Simulation summary

Q: What does PET-OMat-S (machine-learned potential) give for InAlN2 in Cm?
A: The formation enthalpy is -0.65 eV per atom.